First-principles data

[PBEsol ΔSCF on r2SCAN+rVV10 geometries] bare m-HfO2(001) surface, O atom (in C2H3O; bonded to C, and to Hf of the surface) of reacted acetic acid (split into C2H3O (on Hf and O) and OH (on Hf)), coverage 0.95 × 10¹⁴ cm⁻² (remark: not checked against measurements; the surface is metastable, as it has a lower form; other products may be lower): O 1s BE shift (reference: O attached to C in AcOH vapor) = -0.11 eV
[HSE06 ΔSCF on r2SCAN geometries] wurtzite BeO (P63mc, #186), oxygen vacancy, charge 0, atom: O with 4 Be at 1.64 to 1.66 Å, 2.7 Å from the defect (remark: such values missed their lab check): O 1s binding energy shift with respect to the pristine bulk = -0.07 eV
[LAK ΔSCF on r2SCAN geometries] a-InGaZnO4 obtained at a quenching rate of 270 K ps⁻¹, O atom (neighbours Zn at 1.98 Å (which has 4 O), Zn at 1.99 Å (5 O), In at 2.04 Å (4 O), Zn at 2.18 Å (4 O); 3.21 Å from the defect) at an O vacancy (charge +2; the missing O was bonded to 2 In and 1 Ga; nearest metals Ga at 1.9 Å, In at 2.4 Å, In at 2.6 Å, Ga at 3.5 Å and Ga at 3.5 Å) (remark: not checked against measurements; a learned potential made the glass; without the cell's charged background, about 0.2 eV higher per unit of positive charge): core-electron binding energy shift ΔCEBE of O 1s from the O mean in the defect-free film = 0.07 eV
[HSE06 ΔSCF] Al2O3-covered Si(001), O atom (bonded to 1 Si at 1.60 Å and 1 Al at 1.76 Å with an angle of 175°; 3.3 Å from the defect's centre; 1.2 Å into the amorphous Al2O3 from the interface) at a Si dangling bond (backed by three Si) (charge +1; 1.0 Å into the Si from the interface) in a stack (remark: atoms' shifts narrowly missed their lab check; one small model of the interface): O 1s core-level shift relative to the same atom in the defect-free structure = 0.43 eV
[HSE06 ΔSCF on r2SCAN+rVV10 geometries] dehydrated a-SiO2 surface carrying free OH groups (1.4 per nm²) alongside strained, exposed Si atoms, O atom (bonded to H and P; accepting an H bond from O, donating an H bond to O; one of 2 alike) of intact adsorbed BuPO3H2, coverage 0.69 × 10¹⁴ cm⁻² (remark: not checked against measurements; one small patch, and a learned potential made the glass; the surface is metastable, as it has a lower form; at best metastable, as a reacted form is lower): core-level O 1s binding-energy shift (relative to O bonded to H and P in gaseous BuPO3H2) = 0.02 eV
[PBEsol ΔSCF on r2SCAN geometries] TiN(001)/a-HfO2/TiN(001) stack with 5.2 extra O atoms per nm², O atom (bonded to 1 Ti at 1.83 Å and 2 Hf at 2.07 to 2.10 Å; 2.8 Å from the defect's centre; 1.8 Å into the amorphous HfO2 from the electrode's outer plane) at interstitial O (1.8 Å into the amorphous HfO2 from the electrode's outer plane) in a stack (remark: atoms' shifts narrowly missed their lab check; one small model of the interface; the stack has a lower, rebuilt form; includes a wider rearrangement of the stack; atoms move off their sites): O 1s core-level shift relative to the same atom in the defect-free structure = -0.21 eV, initial-state contribution to the O 1s core-level shift relative to the same atom without the defect = -0.34 eV, contribution of final-state screening to the oxygen 1s XPS shift compared with the same atom without the defect = 0.13 eV
[HSE06 ΔSCF on r2SCAN geometries] monoclinic ZrO2, bismuth on the zirconium site, charge -1, atom: O with 3 Zr at 2.13 to 2.22 Å and 1 Bi at 2.42 Å, 2.4 Å from the defect (remark: such values missed their lab check): O 1s binding energy shift with respect to the corresponding site in the pristine bulk = -0.57 eV, O 1s BE shift referenced to the mean over O sites in the pristine host = -0.32 eV
[r2SCAN ΔSCF] amorphous Ga2O3, O atom (neighbours Ga at 1.87 Å (which has 4 O), Ga at 1.89 Å (4 O), Ga at 1.90 Å (5 O); 2.65 Å from the defect) at an O vacancy (charge 0; the missing O was bonded to 3 Ga; nearest metals Ga at 1.5 Å, Ga at 1.6 Å, Ga at 2.5 Å, Ga at 3.3 Å and Ga at 3.3 Å) (remark: not checked against measurements; a learned potential made the glass): core-electron binding energy shift ΔCEBE of O 1s from the O mean in the defect-free film = 0.54 eV